{"formula": "clean ruthenium (0001) surface", "case": "reaction Ru(C6H6)(chd) → C12H13Ru* + H* (by C-H scission; Ru(C6H6)(chd) = (benzene)(1,3-cyclohexadiene)ruthenium) at a full inhibitor layer of aniline (bound by aniline → C6H6N* + ½ H2; 1.9 per nm²), simulation cell cross-section 1.57 nm²", "xc": "r²SCAN+rVV10", "remark": "a spectator ligand has slipped on or left its metal; an unconfirmed saddle", "d(C–H) of the reacting pair at the TS [Å]": 1.30, "d(H–Ru) of the reacting pair at the TS [Å]": 1.77, "d(C–Ru) of the reacting pair at the TS [Å]": 2.20}
{"formula": "clean tungsten (110) surface", "case": "reaction Hf(NMe2)4 → C8H23HfN4* + H* (by C-H scission; Hf(NMe2)4 = tetrakis(dimethylamido)hafnium) at a full inhibitor layer of butyl(dimethylamino)dimethylsilane (bound by SiMe2(nBu)(NMe2) → SiC8H20N* + ½ H2; 2.0 per nm²), simulation cell cross-section 1.48 nm²", "xc": "r²SCAN+rVV10", "remark": "an unconfirmed saddle; the inhibitors move aside, over an unknown barrier", "d(C–H) of the reacting pair at the TS [Å]": 1.61, "d(H–W) of the reacting pair at the TS [Å]": 1.83, "d(C–W) of the reacting pair at the TS [Å]": 2.56}
{"formula": "bare Cu(111)", "case": "reaction Ru(EtCp)2 → C14H17Ru* + H* (by C-H scission; Ru(EtCp)2 = bis(ethylcyclopentadienyl)ruthenium) at a full inhibitor layer of acetylacetone (enol) (bound by Hacac → C5H7O2* + ½ H2; 2.7 per nm²), 1.48 nm² cell", "xc": "r²SCAN+rVV10", "remark": "an unconfirmed saddle; the inhibitors move aside, over an unknown barrier", "d(C–H) of the reacting pair at the TS [Å]": 1.67, "d(H–Cu) of the reacting pair at the TS [Å]": 1.59, "d(C–Cu) of the reacting pair at the TS [Å]": 2.02}
{"formula": "clean molybdenum (110) surface", "case": "reaction Ru(EtCp)2 → C14H17Ru* + H* (by C-H scission; Ru(EtCp)2 = bis(ethylcyclopentadienyl)ruthenium) at a full inhibitor layer of pyridine (bound by pyridine → C5H4N* + ½ H2; 4.6 per nm²), less one molecule per cell,, simulation cell cross-section 1.54 nm²", "xc": "r²SCAN+rVV10", "remark": "the inhibitors move aside, over an unknown barrier", "d(C–H) of the reacting pair at the TS [Å]": 1.58, "d(H–Mo) of the reacting pair at the TS [Å]": 2.20, "d(C–Mo) of the reacting pair at the TS [Å]": 2.42}
{"formula": "bare Co(0001)", "case": "reaction Ru(tmm)(CO)3 → C7H5O3Ru* + H* (by C-H scission; Ru(tmm)(CO)3 = tricarbonyl(trimethylenemethane)ruthenium) at a full inhibitor layer of acetic acid (bound by AcOH → C2H3O2* + ½ H2; 6.8 per nm²), less one molecule per cell,, 1.47 nm² cell", "xc": "r²SCAN+rVV10", "remark": "an unconfirmed saddle; the inhibitors move aside, over an unknown barrier", "d(C–H) of the reacting pair at the TS [Å]": 1.67, "d(H–Co) of the reacting pair at the TS [Å]": 1.54, "d(C–Co) of the reacting pair at the TS [Å]": 2.08}